DFT results

- Ni<sub>2</sub>AgAl<sub>3</sub> (11-20) surface (P3m1), 8.3 Å film: GAM (remark: doubtful: it includes the strain energy of another functional's geometry) surface formation energy 1.88 J/m^2
- ZrMnZn4 (F-43m), neutral O interstitial, 24-atom cell: r2SCAN near-Fermi-level density of states (DOS, window half-width ≈ 0.4 eV) 0.473 states/eV per atom, spin polarization near the Fermi level -22.74 %, net spin magnetisation per cell 7.601 Bohr magnetons, maximum site-projected spin moment 3.632 Bohr magnetons
- SrCa<sub>2</sub>Ga<sub>2</sub> (I4/mmm), Ba-for-Sr substitution, 1 in 5: r2SCAN near-Fermi-level density of states (DOS, window half-width ≈ 0.4 eV) 0.779 states/eV per atom
- X1-gadolinium oxyorthosilicate, F-for-O substitution (site 2 of 5), 1 in 20: HSE06 calculated maximum bandgap in the neighbourhood of the Fermi energy 6.041 eV, calculated energy gap between occupied and unoccupied states 0.000 eV [experimental value: undoped Gd2SiO5 (monoclinic, P21/c): band gap = 5.95 eV (single crystal)]
- ZrTiFe<sub>2</sub> (110) surface (P4/mmm), 10.7 Å film: r2SCAN (remark: doubtful) surface formation energy 1.78 J/m^2
- BaSr<sub>2</sub>LaIn<sub>4</sub> (I4/mmm): HSE06 near-Fermi-level density of states (DOS, window half-width ≈ 0.4 eV) 0.494 states/eV per atom, ΔE<sub>mix</sub> vs. P4/mmm Sr<sub>3</sub>LaIn<sub>4</sub> and P4/mmm Ba<sub>3</sub>LaIn<sub>4</sub> 2.472 meV/atom
- Y<sub>3</sub>CuSiS<sub>7</sub> (P6<sub>3</sub>), Cl-for-S substitution (site 1 of 3), 1 in 28: PBEsol substitution energy 1.02 eV
- MgTiAuAg (F-43m): EAM (force field) v<sub>L</sub> (polycrystal) 4.103 km/s, transverse acoustic velocity v<sub>T</sub> in polycrystalline form 1.624 km/s, θ<sub>D</sub> from elastic constants 207.6 K